NbWSi4 (Cmmm), neutral Nb-on-W antisite, 36-atom cell by r2SCAN meta-GGA -> average outward movement of the atoms coordinating the defect site 0.020 Å, largest displacement of a host atom 0.023 Å
InAlO3 (Cc), (010) surface, 12.3 Å film by HSE06@PBE -> electron affinity 4.15 eV
NaC (I41/acd), (110) surface, 11.8 Å film by PBE0@PBE -> calculated E$_{gap}$ 5.18 eV
cubic ordered Mg$_{0.5}$Zn$_{0.5}$Sc$_{2}$S$_{4}$ (F-43m) by MACE-MPA-0 (machine-learned potential) -> formation energy from the elements -1.69 eV per atom
MgZn4Se5 (Cm) by DFT-LDA -> effective mass of electrons 0.10 m_0
hexagonal Sn (tin) (P6$_{3}$/mmc), substitutional phosphorus dopant (PSn) (site 1 of 2), 3.12% P by DFT (PBEsol) -> DOS within ~0.4 eV of E$_{F}$ 0.160 states/eV per atom
monoclinic ordered Sn$_{0.5}$Ge$_{0.25}$Si$_{0.25}$O$_{2}$ (P2/m) by DFT (PBEsol) -> harmonic mean of the directional hole effective masses 1.361 m_0
Ti$_{2}$AlN MAX phase by r2SCAN meta-GGA -> calculated E$_{gap}$ 0.00 eV [experimental value: band gap = 0 eV (MAX phase, a metal, no gap)]